Calculated properties

Q: What does HSE06 give for the Se–Zn complex (SeSi–ZnSi) in diamond cubic Si (minimum-energy configuration at every charge state) (remark: a charge isn't stable at this strain)?
A: The change in defect formation energy at +2% biaxial strain in the (001) plane, most favorable orientation, charge state +1, Fermi level at the VBM is -34 meV.